Computed values

V7Zn (R-3m, #166)
functional: r2SCAN+D3(BJ)-ATM
average DOS within approximately ±0.4 eV of the Fermi level: 1.117 states/eV per atom

LiVO2 (I41/amd, #141), neutral Li interstitial, 32-atom cell
functional: r2SCAN
average DOS within approximately ±0.4 eV of the Fermi level: 0.377 states/eV per atom
net spin magnetization integrated over the cell: 0.001 Bohr magnetons
largest on-site spin moment: 1.652 Bohr magnetons

La3InSn3 (P-1, #2)
functional: LDA
average DOS within approximately ±0.4 eV of the Fermi level: 0.679 states/eV per atom

CrB-type ZrAl (Cmcm)
functional: r2SCAN
average DOS within approximately ±0.4 eV of the Fermi level: 0.717 states/eV per atom

MgLaSn (I4/mmm, #139)
functional: PBEsol
lowest optical phonon frequency at Γ (imaginary shown as negative): 62.25 cm^-1

Sr2Zn4AlSn3 (P-4m2), Y substituting for Sr, 1 in 8
functional: PBEsol
average DOS within approximately ±0.4 eV of the Fermi level: 0.237 states/eV per atom

TeS2 (C2, #5), two-dimensional crystal, 4 layers
functional: r2SCAN+D3(BJ)
E_vac − E_VBM: 5.6 eV

LaIrGeN (P4/nmm), (100) surface, 12.1 Å film
functional: vdW-DF3-opt2
average DOS within approximately ±0.2 eV of the Fermi level: 0.326 states/eV per atom

hexagonal Ni3Sn, substitutional Y on the Sn site, 1 in 6
functional: HSE06
substitutional energy: -0.1 eV

NiHfAs2, (001) surface slab, about 13 Å thick (on the ordered crystal's own axes)
functional: PBEsol
average DOS within approximately ±0.2 eV of the Fermi level: 0.584 states/eV per atom

Al2S2Te (I41md, #109)
functional: r2SCAN
V/N: 26 Å³/atom

Sc4TiN5 (I4/mmm)
functional: PBEsol
average DOS within approximately ±0.2 eV of the Fermi level: 0.157 states/eV per atom
Voigt–Reuss–Hill shear modulus: 176.1 GPa
E_VRH: 419.6 GPa
elastic stiffness constant C11: 458.5 GPa
elastic stiffness constant C12: 114.1 GPa
elastic stiffness constant C13: 107.7 GPa